Simulation summary

Formula	Case	Method	Remark	Result
amorphous SiO2 surface with an OH density of 4.1 nm⁻²	reaction O-H* + Ru(tmm)(CO)3 → O-Ru(CO)3(tmm·H)* (Ru(tmm)(CO)3 = tricarbonyl(trimethylenemethane)ruthenium) at a full inhibitor layer of (tert-butyl)(dimethylamino)dimethylsilane (bound by SiMe2(tBu)(NMe2) + H* → SiC6H15* + C2H7N; 2.1 per nm²), A = 1.45 nm², P = 10 Pa	transition-state theory on r2SCAN+rVV10	not checked against measurements; from a constrained structure, not a true saddle; one patch of a glass that a learned potential made; the slab has a lower form; with estimated vibrations	kB T² d ln k/dT for the reaction from the adsorbed state at 250 °C 1.64 eV; log₁₀ of the Arrhenius prefactor for the surface reaction starting from the adsorbed state, in s⁻¹, at 250 °C 11.9; log10 of the first-order rate constant for reaction of the adsorbed species, in s⁻¹, at 250 °C -3.9; log10 of the rate constant of the reverse reaction in s⁻¹ at 250 °C 5.2; log10(forward TOF / s⁻¹) at 250 °C, without the back reaction -12.1
bare W(110)	reaction Mo(NMe2)4 → C8H23MoN4* + H* (by C-H scission; Mo(NMe2)4 = tetrakis(dimethylamido)molybdenum) at a full inhibitor layer of acetylacetone (enol) (bound by Hacac → C5H7O2* + ½ H2; 2.7 per nm²), less one molecule per cell,, 1.48 nm² cell, gas at 10 Pa	transition-state theory on r2SCAN+rVV10	not checked against measurements; an unconfirmed saddle; with estimated vibrations	kB T² d ln k/dT for the reaction from the adsorbed state at 250 °C 0.54 eV; log₁₀ of the Arrhenius prefactor for the surface reaction starting from the adsorbed state, in s⁻¹, at 250 °C 8.6; log10 of the first-order rate constant for reaction of the adsorbed species, in s⁻¹, at 250 °C 3.4; log10 of the rate constant of the reverse reaction in s⁻¹ at 250 °C -1.5; lg of the reactive collision probability at the surface at 250 °C -5.4
amorphous HfO2 surface with an OH density of 6.7 nm⁻²	reaction O-H* + HfCl4 → O-HfCl3* + HCl at a full inhibitor layer of methanesulfonic acid (bound by MeSO3H + OH* → CH3SO3* + H2O; 4.2 per nm²), less one molecule per cell,, A = 1.19 nm², P = 10 Pa	transition-state theory on rev-vdW-DF2//r2SCAN+rVV10	not checked against measurements; one patch of a glass that a learned potential made; the reference layer relaxed to a lower form; with estimated vibrations	kB T² d ln k/dT for the reaction from the adsorbed state at 250 °C 0.70 eV; log10 of the first-order rate constant for reaction of the adsorbed species, in s⁻¹, at 250 °C 6.3; lg of the reactive collision probability at the surface at 250 °C -2.5
bare Mo(110)	reaction [C2H5O]* + Mo(CO)6 → [C2H5O]Mo(CO)5* + CO at a full inhibitor layer of ethanol (bound by EtOH → C2H5O* + ½ H2; 5.9 per nm²), 1.54 nm² cell, gas at 10 Pa	transition-state theory on r2SCAN+rVV10	not checked against measurements; from a constrained structure, not a true saddle; the top may be a constrained point on the way into the layer; with estimated vibrations	kB T² d ln k/dT for the reaction from the adsorbed state at 250 °C 1.59 eV; log₁₀ of the Arrhenius prefactor for the surface reaction starting from the adsorbed state, in s⁻¹, at 250 °C 9.4; log10 of the first-order rate constant for reaction of the adsorbed species, in s⁻¹, at 250 °C -6.0; log10 of the rate constant of the reverse reaction in s⁻¹ at 250 °C -10.5; lg of the reactive collision probability at the surface at 250 °C -19.8
bare Cu(111)	reaction HfCp(NMe2)3 → C11H22HfN3* + H* (by C-H scission; HfCp(NMe2)3 = (cyclopentadienyl)tris(dimethylamido)hafnium) at a full inhibitor layer of diethyl sulfide (bound by Et2S → C4H9S* + ½ H2; 2.7 per nm²), 1.48 nm² cell, gas at 10 Pa	transition-state theory on optB88-vdW//r2SCAN+rVV10	not checked against measurements; an unconfirmed saddle; with estimated vibrations	kB T² d ln k/dT for the reaction from the adsorbed state at 250 °C 1.27 eV; log10 of the first-order rate constant for reaction of the adsorbed species, in s⁻¹, at 250 °C 0.5; lg of the reactive collision probability at the surface at 250 °C -10.6
bare Ru(0001) slab	reaction Ru(chd)(CO)3 → Ru(chd)(CO)2* + CO* (Ru(chd)(CO)3 = tricarbonyl(1,3-cyclohexadiene)ruthenium) at a full inhibitor layer of 3-hexyne (bound by hexyne → C6H9* + ½ H2; 3.2 per nm²), less one molecule per cell,, A = 1.57 nm², P = 10 Pa	transition-state theory on optB88-vdW//r2SCAN+rVV10	not checked against measurements; from a constrained structure, not a true saddle; other bonds change too; the inhibitors move aside, over an unknown barrier; the rate leaves out the wait in a deeper state, so may be far too fast; the top may be a constrained point on the way into the layer; with estimated vibrations	kB T² d ln k/dT for the reaction from the adsorbed state at 250 °C 0.59 eV; log10 of the first-order rate constant for reaction of the adsorbed species, in s⁻¹, at 250 °C 4.9; log10 of the rate constant of the reverse reaction in s⁻¹ at 250 °C -7.0; lg of the reactive collision probability at the surface at 250 °C -7.4
pristine (100) surface of TiN	reaction MoCl5 → MoCl4* + Cl* at a full inhibitor layer of acetylacetone (enol) (bound by Hacac → C5H7O2* + ½ H2; 3.4 per nm²), A = 1.78 nm², P = 10 Pa	transition-state theory on optB88-vdW//r2SCAN+rVV10	not checked against measurements; each molecule is taken to wait as the bound ion; the adsorbed precursor is ionized, so this holds only at about one per cell; with estimated vibrations	kB T² d ln k/dT for the reaction from the adsorbed state at 400 °C 1.36 eV; log10 of the first-order rate constant for reaction of the adsorbed species, in s⁻¹, at 400 °C 0.6; log10(forward TOF / s⁻¹) at 400 °C, without the back reaction 0.6
amorphous Si3N4 with 4.3 NH2 and 4.3 NH per nm², carrying the product of RuO4 → RuO4* (with new covalent bonds)	reaction RuO2(μ-O)2* + H2 → (RuO2(μ-O)2·H2)* (with its H-H bond parted), 1.16 nm² cell, gas at 10 Pa	transition-state theory on r2SCAN+rVV10	not checked against measurements; a spin crossing wasn't calculated; its edge-sharing tetrahedra may be unusually reactive; one patch of a glass that a learned potential made; the precursor's own reaction is doubtful; the slab has a lower form	kB T² d ln k/dT for the reaction from the adsorbed state at 250 °C 0.69 eV; log₁₀ of the Arrhenius prefactor for the surface reaction starting from the adsorbed state, in s⁻¹, at 250 °C 10.3; log10 of the first-order rate constant for reaction of the adsorbed species, in s⁻¹, at 250 °C 3.7; log10 of the rate constant of the reverse reaction in s⁻¹ at 250 °C -11.9; lg of the reactive collision probability at the surface at 250 °C -9.3